Q: What does transition-state theory on optB88-vdW//r²SCAN+rVV10 give for (benzene)(1,3-cyclohexadiene)ruthenium adsorbed on a full inhibitor layer of aniline (bound by aniline → C6H6N* + ½ H2; 1.9 per nm²) on clean Ru(0001) (1.57 nm² cell) (remark: not checked against measurements; with estimated vibrations)?
A: The Arrhenius activation energy Ea,des for desorption of the intact molecule, T = 250 °C is 0.99 eV, the log10 of the molecular desorption rate constant in s⁻¹ at 150 °C is 6.1, the log10 of the molecular desorption rate constant in s⁻¹ at 250 °C is 8.4 and the log10 of the molecular desorption rate constant in s⁻¹ at 350 °C is 9.9.

Task: estimate the transition-state theory on r²SCAN+rVV10 result for H2O adsorbed on a full inhibitor layer of trimethoxy(propyl)silane (bound by Si(nPr)(OMe)3 + H* → SiC5H13O2* + CH4O; 2.8 per nm²) on amorphous SiO₂ film surface with an areal OH density of 4.1/nm² (1.45 nm² cell) (remark: this method missed its lab check on layers' densities and losses; one patch of a glass that a learned potential made; the slab has a lower form).
Answer: Arrhenius activation energy Ea,des for desorption of the intact molecule, T = 250 °C 0.34 eV, log₁₀ of the Arrhenius prefactor for desorption of the intact molecule, in s⁻¹, at 250 °C 15.9, log10 of the molecular desorption rate constant in s⁻¹ at 150 °C 11.8, log10 of the molecular desorption rate constant in s⁻¹ at 250 °C 12.6 and log10 of the molecular desorption rate constant in s⁻¹ at 350 °C 13.1

Q: What does transition-state theory on optB88-vdW//r²SCAN+rVV10 give for (cyclopentadienyl)tris(dimethylamido)hafnium adsorbed on a full inhibitor layer of trimethylamine (bound by NMe3 → C3H8N* + ½ H2; 3.4 per nm²) on clean W(110) (1.48 nm² cell) (remark: not checked against measurements; with estimated vibrations)?
A: The Arrhenius activation energy Ea,des for desorption of the intact molecule, T = 250 °C is 0.76 eV, the log10 of the molecular desorption rate constant in s⁻¹ at 150 °C is 10.0, the log10 of the molecular desorption rate constant in s⁻¹ at 250 °C is 11.8 and the log10 of the molecular desorption rate constant in s⁻¹ at 350 °C is 12.9.

Q: What does transition-state theory on rev-vdW-DF2//r²SCAN+rVV10 give for butanoic acid adsorbed on amorphous Al2O3 with 7.2 OH per nm² (1.11 nm² cell) (remark: not checked against measurements; one patch of a glass that a learned potential made; the slab has a lower form)?
A: The Arrhenius activation energy Ea,des for desorption of the intact molecule, T = 250 °C is 1.34 eV, the log10 of the molecular desorption rate constant in s⁻¹ at 150 °C is 2.8, the log10 of the molecular desorption rate constant in s⁻¹ at 250 °C is 5.9, the log10 of the molecular desorption rate constant in s⁻¹ at 350 °C is 7.9 and the log10 of the molecular desorption rate constant in s⁻¹ at 450 °C is 9.4.

Task: estimate the transition-state theory on ωB97M-V//r²SCAN+rVV10 result for WOCl4 adsorbed on non-crystalline Si₃N₄ with 4.3 surface NH₂ and 4.3 surface NH per square nanometer (1.16 nm² cell) (remark: not checked against measurements; includes a surface proton's move; one patch of a glass that a learned potential made; the slab has a lower form).
Answer: Arrhenius activation energy Ea,des for desorption of the intact molecule, T = 250 °C 1.95 eV, log10 of the molecular desorption rate constant in s⁻¹ at 150 °C -4.7, log10 of the molecular desorption rate constant in s⁻¹ at 250 °C -0.2, log10 of the molecular desorption rate constant in s⁻¹ at 350 °C 2.8 and log10 of the molecular desorption rate constant in s⁻¹ at 450 °C 4.9

Task: estimate the transition-state theory on optB88-vdW//r²SCAN+rVV10 result for (cyclopentadienyl)trimethoxohafnium adsorbed on a full inhibitor layer of bis(dimethylamino)dimethylsilane (bound by SiMe2(NMe2)2 + H* → SiC4H12N* + C2H7N; 1.7 per nm²), less one molecule per cell, on amorphous HfO₂ film surface with an areal OH density of 6.7/nm² (1.19 nm² cell) (remark: not checked against measurements; one patch of a glass that a learned potential made; with estimated vibrations).
Answer: Arrhenius activation energy Ea,des for desorption of the intact molecule, T = 250 °C 1.94 eV, log10 of the molecular desorption rate constant in s⁻¹ at 150 °C 1.0, log10 of the molecular desorption rate constant in s⁻¹ at 250 °C 5.5 and log10 of the molecular desorption rate constant in s⁻¹ at 350 °C 8.5